{"compound": "C18H30Ni2O24Zn", "space_group": "No. 5", "method": "r2SCAN+U+rVV10", "magnetic moment per atom [μB/atom]": 0.1}
{"compound": "CrFe3P4", "space_group": "No. 6", "method": "r²SCAN", "magnetic moment per atom [μB/atom]": 0.0}
{"compound": "LiPu2Cl8", "space_group": "C2/m", "method": "r2SCAN+rVV10", "magnetic moment per atom [μB/atom]": 0.8}
{"compound": "F8KNpRb2", "space_group": "No. 119", "method": "r²SCAN", "magnetic moment per atom [μB/atom]": 0.2}
{"compound": "MnS6ScZr2", "space_group": "No. 146", "method": "r²SCAN", "magnetic moment per atom [μB/atom]": 0.4}
{"compound": "Si6V2W", "space_group": "No. 21", "method": "r²SCAN", "magnetic moment per atom [μB/atom]": 0.0}
{"compound": "C14H14Mn2N2O16P2", "space_group": "P-1", "method": "r2SCAN+rVV10", "magnetic moment per atom [μB/atom]": 0.0}
{"compound": "CrMoTa2", "space_group": "No. 123", "method": "r²SCAN", "magnetic moment per atom [μB/atom]": 0.0}